Simulation summary

A sheet of HgNbSeS2 was studied in PBE, where its E_vac − E_VBM equals 5.97 eV.